AgRuO₄ in I4₁/a
functional: PBEsol
mean density of states in a window of roughly ±0.4 eV centred on E_F: 0.497 states/eV per atom